Computed values

Ni3Si (space group #82)
functional: r²SCAN
ΔHf: -0.36 eV per atom
measured: Ni3Si (Pm-3m): formation enthalpy = -149 kJ/mol (298 K)

Zn3Ge7P6 (space group #115)
functional: r²SCAN
ΔHf: -0.18 eV per atom

LiMnSe2 (space group #164)
functional: r²SCAN
ΔHf: -1.01 eV per atom

Zn3Al4O9 (space group #2)
functional: HSE
ΔHf: -2.54 eV per atom